| crystal | symmetry | method | bare plasma frequency ωpl [eV] | rms band velocity at the Fermi level [×10⁵ m/s] | ρ0λ product [×10⁻¹⁶ Ω m²] | lowest free-carrier plasma energy [eV] | maximum plasma energy ħω_p [eV] | resistivity–mean free path product along the best axis [×10⁻¹⁶ Ω m²] |
|---|---|---|---|---|---|---|---|---|
| Ca₂AgGa | Amm2, no. 38 | r²SCAN | 4.10 | 4.51 | 14.9 | 3.37 | 4.52 | 12.4 |
| SrTiPt | P4/nmm, no. 129 | r²SCAN | 3.36 | 3.63 | 16.8 | 1.43 | 3.99 | 11.9 |